ωB97M-V//PBE0-D3(BJ) run on gas-phase reaction [Mg(SiH3)2]2 → 2 Mg(SiH3)2 (remark: not checked against measurements) finished: Gibbs free energy change of the reaction at 500 K and 1 bar = 2 kJ mol⁻¹, Gibbs free energy change of the reaction at 700 K and 1 bar = -33 kJ mol⁻¹